{"formula": "the transition state of the gas-phase abstraction Rh(EtCp)(chd) + CH3 → Rh(cyclo[CH2CHCHCHCHCH])(EtCp) + CH4", "case": "doublet path; chd: 1,3-cyclohexadiene", "xc": "ωB97X-D3(BJ)", "C-H distance (breaking bond) [Å]": 1.26, "C-H Mayer bond order (breaking bond)": 0.59, "C-H distance (forming bond) [Å]": 1.46, "C-H Mayer bond order (forming bond)": 0.45}
{"formula": "first-order saddle point along the gas-phase abstraction path from Zn(C₂H₅)₂ + CH₃ to Zn(C₂H₄)(C₂H₅) + CH₄", "case": "along the doublet reaction coordinate", "xc": "ωB97X-D3(BJ)", "C-H distance (breaking bond) [Å]": 1.29, "C-H Mayer bond order (breaking bond)": 0.58, "C-H distance (forming bond) [Å]": 1.42, "C-H Mayer bond order (forming bond)": 0.48}